We ran r²SCAN+rVV10 on the etch step (*Si)(*SiH)SiF2 + HF(g) + HF(g) → (*SiH)SiF3 + *SiH + HF(g) (HF breaking the Si-Si back bond, with a second HF as the proton's relay; once the site has reacted with 1 HF) on H/Si(110) at a coverage of one H on every top-layer Si atom (simulation cell of 1.25 nm²) (remark: its k-points omit Γ, so the gap may be too wide) and found that its highest occupied level of the slab (before the step, relative to vacuum) is -5.50 eV, its lowest unoccupied level of the slab (before the step, relative to vacuum) is -3.45 eV, its highest occupied level of the slab (after the step, with any gaseous product gone, relative to vacuum) is -5.77 eV and its lowest unoccupied level of the slab (after the step, with any gaseous product gone, relative to vacuum) is -3.66 eV.
When the etch step (*O)3SiF + HCl(g) + H2O(g) → (*O)2SiClF + *OH + H2O(g) (HCl breaking the Si-O back bond, with H2O as the proton's relay) on amorphous SiO2 slab terminated with OH at an areal density of 4.1 nm⁻² (Si site with initial bond lengths Si-F 1.58 Å and Si-O 1.60, 1.61, 1.63 Å, breaking the 1.63 Å bond, 1.45 nm² cell) is calculated with r²SCAN+rVV10 (remark: one patch of a glass that a learned potential made; one site of one small amorphous model; the reference surface relaxed to a lower form; the surface is metastable, as it has a lower form), the highest occupied level of the slab (before the step, relative to vacuum) is -8.31 eV, the lowest unoccupied level of the slab (before the step, relative to vacuum) is -2.09 eV, the highest occupied level of the slab (after the step, with any gaseous product gone, relative to vacuum) is -8.45 eV and the lowest unoccupied level of the slab (after the step, with any gaseous product gone, relative to vacuum) is -2.23 eV.
We ran r²SCAN+rVV10 on bare amorphous HfO2 (1.20 nm² cell) (remark: one patch of a glass that a learned potential made) and found that its highest occupied level of the slab (relative to vacuum) is -7.07 eV and its lowest unoccupied level of the slab (relative to vacuum) is -2.80 eV.
We ran r²SCAN+rVV10 on the etch step (*N)SiF3 + HCl(g) → *NH + SiClF3(g) (HCl breaking the last Si-N back bond; once the site has reacted with 2 HF) on amorphous Si3N4 with 4.3 F and 4.3 NH per nm² (at the Si that starts bonded to F at 1.57, F at 1.57, F at 1.58 and N at 1.68 Å, whose 1.68 Å bond breaks, 1.16 nm² cell) (remark: its edge-sharing tetrahedra may be unusually reactive; one patch of a glass that a learned potential made; one site of one small amorphous model; the reference surface relaxed to a lower form; the surface is metastable, as it has a lower form) and found that its highest occupied level of the slab (after the step, with any gaseous product gone, relative to vacuum) is -5.73 eV, its lowest unoccupied level of the slab (after the step, with any gaseous product gone, relative to vacuum) is -1.52 eV and its change in the cell's outward dipole (after the step, with any gaseous product gone, from the surface before the step) is 0.42 e Å.
We ran r²SCAN+rVV10 on the etch step (*Ge)GeF3 + H2O(g) → *GeH + GeF3(OH)(g) (H2O breaking the last Ge-Ge back bond; once the site has reacted with 2 HF) on hydrogen-passivated Ge(100)-2×1 surface with one hydrogen atom on each dimer atom (simulation cell of 1.28 nm²) (remark: its k-points omit Γ, so the gap may be too wide; may include the relief of strain in an etched pit) and found that its highest occupied level of the slab (after the step, with any gaseous product gone, relative to vacuum) is -4.94 eV and its lowest unoccupied level of the slab (after the step, with any gaseous product gone, relative to vacuum) is -3.44 eV.
When the pristine monoclinic ZrO2(-111) slab after swapping 5.3 O atoms per nm² for 2 Br atoms each (surface area of 1.33 nm² per cell) is calculated with HSE06//r²SCAN+rVV10 (remark: a rebuilt layer, which a real surface needn't reach), the highest occupied level of the slab (relative to vacuum) is -8.04 eV and the lowest unoccupied level of the slab (relative to vacuum) is -4.46 eV.
We ran r²SCAN+rVV10 on the etch step (*Ge)2(*GeH)Si(OH) + HF(g) + H2O(g) → (*Ge)2(*GeH)SiF + H2O(g) + H2O(g) (HF replacing OH, with H2O as the proton's relay) on Si0.5Ge0.5(100) fully covered by OH–Si–Ge–H dimers, with the adsorbates on alternating sides of the row (Si site with initial bond lengths Si-O 1.66 Å and Si-Ge 2.39, 2.39, 2.46 Å, breaking the 1.66 Å bond, 1.22 nm² cell) (remark: its k-points omit Γ, so the gap may be too wide; one random arrangement of the alloy) and found that its highest occupied level of the slab (before the step, relative to vacuum) is -4.73 eV, its lowest unoccupied level of the slab (before the step, relative to vacuum) is -3.24 eV, its highest occupied level of the slab (after the step, with any gaseous product gone, relative to vacuum) is -4.95 eV and its lowest unoccupied level of the slab (after the step, with any gaseous product gone, relative to vacuum) is -3.45 eV.